Calculated properties

We ran HSE06 hybrid DFT on a vacancy–H defect pair (Vac(N)–H(i)) in h-BN [P6_3/mmc] (at the measured lattice, charge -1, spin 1/2, about Cs symmetry, nucleus: B with 3 N at 1.44 to 1.47 Å, 2.67 Å from the atom with the most spin, mean of 2 alike) and found that its quadrupole coupling eQVzz/h of ¹¹B is 3.58 MHz, its field-gradient asymmetry η is 0.17, its net spin on the atom (in its Voronoi cell) is 0.015 electrons, its net s spin on the atom (in its PAW sphere) is 0.001 electrons and its net p spin on the atom (in its PAW sphere) is 0.009 electrons.